DFT results

RPBE on rescaled rev-vdW-DF2 geometries run on Ir substituting for one Co atom at a depth of 0.9 Å in Co/Si-terminated CoSi(100) (remark: the same calculation in rev-vdW-DF2 missed its lab check on pure metals) finished: E_seg (vs. equivalent site 4.3 Å deep, negative when this site is preferred) = -0.49 eV